When rhombohedral Zn<sub>3</sub>MnCr<sub>8</sub>Se<sub>16</sub> [R3m, no. 160] is calculated with r2SCAN shifted to the HSE06 gap, the refractive index at long wavelengths is 3.03, the electronic permittivity is 9.16, the refractive index at 589 nm is 3.79, the birefringence at long wavelengths is 0.001, the birefringence at 589 nm is 0.002 and the onset of direct absorption at 1 per μm is 1.84 eV. When monoclinic ordered Hf<sub>0.5</sub>Zr<sub>0.5</sub>PdSn [Pm, no. 6] is calculated with r2SCAN shifted to the HSE06 gap, the refractive index at long wavelengths is 4.21, the electronic permittivity is 17.7, the refractive index at 589 nm is 4.77, the birefringence at long wavelengths is 0.001, the birefringence at 589 nm is 0.057 and the onset of direct absorption at 1 per μm is 1.48 eV. We ran DFT (r2SCAN) on MnCuAu2 [Pmmn] (remark: metallic, and in good metals electrons carry most of the heat) and found that its bulk over shear modulus is 4.05, its longitudinal sound speed is 3.61 km/s, its transverse sound speed is 1.56 km/s, its mean sound speed is 1.76 km/s, its Debye temperature is 210 K and its minimum lattice thermal conductivity is 0.60 W/(m K). When orthorhombic LaBiSb [Cmcm, no. 63] is calculated with r2SCAN+rVV10, the colour CIELAB (L*) is 76, the colour CIELAB (a*) is -1, the colour CIELAB (b*) is -1 and the colour CIELAB (C*) is 2. When trigonal TlErSnCl<sub>6</sub> [P312, no. 149] is calculated with r2SCAN+rVV10 shifted to the HSE06 gap (remark: 4f levels left out), the onset of direct absorption at 1 per μm is 4.56 eV, the theoretical onset above band gap is 0.03 eV, the onset of direct absorption at 10 per μm is 4.67 eV, the direct absorption at 589 nm is 0.00 per μm and the efficiency of an ideal solar cell 0.5 μm thick by direct absorption is 0.0 %. When Na4SnTe4 [P212121] is calculated with hybrid DFT (HSE06), the theoretical least direct gap is 1.73 eV, the theoretical band gap with spin-orbit coupling is 1.59 eV and the theoretical least direct gap with spin-orbit coupling is 1.59 eV. We ran hybrid DFT (HSE06) on monoclinic Zr<sub>2</sub>NbTe<sub>6</sub> [C2/m, no. 12] and found that its theoretical band gap is 0.00 eV. We ran DFT (r2SCAN) on tetragonal Nb<sub>2</sub>IrAu [P4/mmm, no. 123] and found that its colour CIELAB (L*) is 80, its colour CIELAB (a*) is 0.00, its colour CIELAB (b*) is 1 and its colour CIELAB (C*) is 1. We ran DFT (r2SCAN) on Ra2ZnF6 [I4/mmm] and found that its distance to the next valence band is 0.29 eV. When Ca4Bi2O [P21/m] is calculated with r2SCAN+rVV10, the energy above hull is 96 meV/atom, the cohesive energy is 4.06 eV/atom, the density is 4.92 g/cm³ and the formation energy with spin-orbit coupling is -1.643 eV/atom. When tetragonal Pd<sub>6</sub>AuAl [P4/mmm, no. 123] is calculated with DFT (r2SCAN), the interband ε2 (0.5 eV) is 84, the interband ε2 (0.75 eV) is 44, the interband ε2 (1 eV) is 33, the interband ε2 (1.25 eV) is 25, the interband ε2 (1.5 eV) is 22 and the interband ε2 (2 eV) is 17. We ran DFT (r2SCAN) on tetragonal U<sub>2</sub>Pt<sub>2</sub>In [P4/mbm, no. 127] and found that its states at the Fermi level is 1.02 per eV per atom.